Simulation summary

- a free-standing (101) film of 5 cation layers cut from tetragonal (P42/nmc) Hf0.5Zr0.5O2, indexed on a 3.6 × 3.6 × 5.2 Å cell, Hf and Zr in alternate planes, with 4 × (O added as a peroxide) on each face per 45 Å² cell: r2SCAN+rVV10 (remark: not checked against measurements; it may have no barrier to the lower form; only metastable) Δd_1,2/d_bulk (cation layers counted from the higher-vacuum-level face) 3.6 %, Δd_2,3/d_bulk (cation layers counted from the higher-vacuum-level face) 0.8 %, Δd_3,4/d_bulk (cation layers counted from the higher-vacuum-level face) 1.8 %, Δd_4,5/d_bulk (cation layers counted from the higher-vacuum-level face) 5.9 %
- free-standing Al2O3(010) (θ parent phase, C2/m, thickness of 9 cation layers), indexed on a 11.8 × 2.9 × 5.6 Å cell, bare: r2SCAN+rVV10 (remark: this method missed its lab check) deviation of the cation interplanar spacing d_1,2 from its bulk value (planes indexed from the surface, averaged over the two film surfaces) 13.9 %, deviation of the cation interplanar spacing d_2,3 from its bulk value (planes indexed from the surface, averaged over the two film surfaces) -3.3 %, deviation of the cation interplanar spacing d_3,4 from its bulk value (planes indexed from the surface, averaged over the two film surfaces) 1.6 %, deviation of the cation interplanar spacing d_4,5 from its bulk value (planes indexed from the surface, averaged over the two film surfaces) -0.4 %
- (0001) slab in vacuum with 6 cation layers cleaved from bulk wurtzite ZnO (space group P6_3mc), 2×2 cell, with 1 × (OH⁻ added on the positive face and H⁺ added on the negative face) per 36 Å² cell: r2SCAN+rVV10 (remark: not checked against measurements) cation layer 1–2 spacing change vs. bulk (layer 1 at the positive polar face) -3.1 %, cation layer 2–3 spacing change vs. bulk (layer 1 at the positive polar face) -2.2 %, cation layer 3–4 spacing change vs. bulk (layer 1 at the positive polar face) -1.9 %, cation layer 4–5 spacing change vs. bulk (layer 1 at the positive polar face) -1.9 %, cation layer 5–6 spacing change vs. bulk (layer 1 at the positive polar face) -1.6 %